Calculated properties

[r²SCAN+rVV10] hexagonal lanthanum tribromide (space group P6_3/m, no. 176), temperature: 300 K: cubic anharmonic force as a percentage of the harmonic force at classical thermal displacements = 17, percentage contribution of four-phonon processes to the scattering of heat-carrying phonons = 6, Wigner coherence term as a percentage of total κL = 11
[r²SCAN+rVV10] MnSbSe2Br (space group Pnma, no. 62), temperature: 300 K: cubic anharmonic force as a percentage of the harmonic force at classical thermal displacements = 20, percentage contribution of four-phonon processes to the scattering of heat-carrying phonons = 8, Wigner coherence term as a percentage of total κL = 20
[r2SCAN meta-GGA] M-type gadolinium orthotantalate (space group C2/c, no. 15), temperature: 600 K: cubic anharmonic force as a percentage of the harmonic force at classical thermal displacements = 20, percentage contribution of four-phonon processes to the scattering of heat-carrying phonons = 11, Wigner coherence term as a percentage of total κL = 19
[r2SCAN meta-GGA] marcasite-type RuAs2 (space group Pnnm), at 300 K: cubic anharmonic force as a percentage of the harmonic force at classical thermal displacements = 12, percentage contribution of four-phonon processes to the scattering of heat-carrying phonons = 6, Wigner coherence term as a percentage of total κL = 0.00
[r2SCAN meta-GGA] banalsite (Na2BaAl4Si4O16) (space group Iba2, no. 45), temperature: 300 K: cubic anharmonic force as a percentage of the harmonic force at classical thermal displacements = 14, percentage contribution of four-phonon processes to the scattering of heat-carrying phonons = 15, Wigner coherence term as a percentage of total κL = 32
[r2SCAN meta-GGA] BaCu(CO3)F2 (space group P6_3/m, no. 176), temperature: 300 K: cubic anharmonic force as a percentage of the harmonic force at classical thermal displacements = 16, percentage contribution of four-phonon processes to the scattering of heat-carrying phonons = 12, Wigner coherence term as a percentage of total κL = 13
[r2SCAN meta-GGA] C15 TaCo2 (space group Fd-3m), at 300 K: cubic anharmonic force as a percentage of the harmonic force at classical thermal displacements = 11, percentage contribution of four-phonon processes to the scattering of heat-carrying phonons = 5, Wigner coherence term as a percentage of total κL = 2
[r²SCAN+rVV10] stannic selenide (space group Fd-3m, no. 227), temperature: 300 K: cubic anharmonic force as a percentage of the harmonic force at classical thermal displacements = 18, percentage contribution of four-phonon processes to the scattering of heat-carrying phonons = 5, Wigner coherence term as a percentage of total κL = 6
[r²SCAN+U] Mn2FeCr3O8 (space group R-3m, no. 166), temperature: 300 K: cubic anharmonic force as a percentage of the harmonic force at classical thermal displacements = 15, percentage contribution of four-phonon processes to the scattering of heat-carrying phonons = 5, Wigner coherence term as a percentage of total κL = 1
[r2SCAN meta-GGA] ZrAl3-type Pd3In (space group I4/mmm), at 300 K: cubic anharmonic force as a percentage of the harmonic force at classical thermal displacements = 19, percentage contribution of four-phonon processes to the scattering of heat-carrying phonons = 12, Wigner coherence term as a percentage of total κL = 12
[r2SCAN meta-GGA] RbCr3S3 (space group P6_3/m, no. 176), temperature: 300 K: cubic anharmonic force as a percentage of the harmonic force at classical thermal displacements = 20, percentage contribution of four-phonon processes to the scattering of heat-carrying phonons = 16, Wigner coherence term as a percentage of total κL = 3
[r²SCAN+U] Ca4Mn2O7 (space group Cmce, no. 64), temperature: 300 K: cubic anharmonic force as a percentage of the harmonic force at classical thermal displacements = 15, percentage contribution of four-phonon processes to the scattering of heat-carrying phonons = 15, Wigner coherence term as a percentage of total κL = 24